Simulation summary

* SbTe₂Se₃ [Pm]: r2SCAN average distance d_avg from Te to the 6 nearest atoms 3.058 Å, average distance d_avg from Se to the 6 nearest atoms 3.164 Å
* ordered Ag₂Te₀.₅Se₀.₅ [P2₁]: r2SCAN average distance d_avg from Te to the 6 nearest atoms 2.864 Å, average distance d_avg from Se to the 6 nearest atoms 2.742 Å
* Sb₄Se₄TeS [P2/m]: r2SCAN+D3(BJ) average distance d_avg from Te to the 6 nearest atoms 3.080 Å, average distance d_avg from S to the 6 nearest atoms 2.966 Å
* PoTeSe₄ [P2/m]: r2SCAN+D3(BJ) average distance d_avg from Te to the 6 nearest atoms 2.823 Å, average distance d_avg from Po to the 6 nearest atoms 2.877 Å
* K₂SnHfTe₄ [P2/m]: r2SCAN average distance d_avg from Te to the 6 nearest atoms 3.283 Å
* Sr₂Sn₄Te₅S [C2/m]: r2SCAN average distance d_avg from Te to the 6 nearest atoms 3.239 Å, average distance d_avg from S to the 6 nearest atoms 3.056 Å
* Pb4CdTe3Se2 [C2/m]: r2SCAN average distance d_avg from Te to the 6 nearest atoms 3.199 Å, average distance d_avg from Se to the 6 nearest atoms 3.109 Å
* Ba2SrPbTe2S2 [P2/m]: r2SCAN average distance d_avg from Te to the 6 nearest atoms 3.285 Å, average distance d_avg from S to the 6 nearest atoms 3.284 Å